First-principles data

* TaVB4 in Immm: GGA-PBEsol (remark: doubtful: it includes the strain energy of another functional's geometry) energy of mixing from TaB2 and VB2 in the P6/mmm structure 11.14 meV/atom